Task: estimate the DFT (PBEsol) result for HfTiNi2Si2 (space group #160).
Answer: elastic constant C13 103.0 GPa, elastic constant C33 299.1 GPa, elastic constant C44 93.36 GPa, Poisson's ratio (Voigt–Reuss–Hill average) 0.260, polycrystalline P-wave velocity 6.307 km/s and aggregate shear-wave velocity V_S 3.594 km/s

Task: estimate the DFT (PBEsol) result for Co2NiGa3 (space group #164).
Answer: elastic constant C13 110.4 GPa, elastic constant C33 339.7 GPa, elastic constant C44 42.23 GPa, max. atomic spin moment m_s 0.546 μ_B, Poisson's ratio (Voigt–Reuss–Hill average) 0.391 and polycrystalline P-wave velocity 5.146 km/s

Task: estimate the DFT (PBEsol) result for NaLi4NBr2 (space group #166).
Answer: elastic constant C13 17.30 GPa, elastic constant C33 63.26 GPa, elastic constant C44 23.41 GPa, Poisson's ratio (Voigt–Reuss–Hill average) 0.244, polycrystalline P-wave velocity 4.641 km/s and aggregate shear-wave velocity V_S 2.700 km/s

Q: What does DFT (PBEsol) give for ScPbIO6 (space group #149)?
A: The elastic constant C13 is 55.64 GPa, the elastic constant C33 is 96.75 GPa, the elastic constant C44 is 37.79 GPa, the Poisson's ratio (Voigt–Reuss–Hill average) is 0.322, the polycrystalline P-wave velocity is 4.859 km/s and the aggregate shear-wave velocity V_S is 2.488 km/s.